Calculated properties

Pb3S2Se in Immm, (001) surface, 19.0 Å film
functional: MACE-MPA-0 (machine-learned potential)
surface energy per unit area: 0.3 J m-2

Mg3CdHg5Zn3S12 in P31m, trigonal
functional: PBEsol
unit-cell parameter a: 6.954 angstrom
c-axis lattice parameter: 13.21 angstrom

HfS2 (hafnium disulphide) in I-42d, tetragonal
functional: PBE
computed direct band gap: 2.608 eV

VNiP in F-43m, cubic
functional: PBEsol
total magnetic moment per atom: 0.6 Bohr magnetons per atom

Mg2GeHfO6 in R3, Bi substituting for Hf, 1 in 4
functional: PET-OMat-S+D3(BJ) (machine-learned potential)
substitution energy E_sub: 8.0 eV

HfSnO4 in Cmmm, (100) surface, 6.8 Å film
functional: optB88-vdW
surface energy per unit area: 1.0 J m-2

ZrTiSi2 in Pmn21, orthorhombic, (0 1 0) facet, 6.7 Å thick film
functional: PBE
electronic density of states near the Fermi level (within about 0.2 eV): 0.561 states/eV per atom

MgCdCu4Si2Se8 in Pm
functional: PBEsol
electron effective mass m*: 0.10 m₀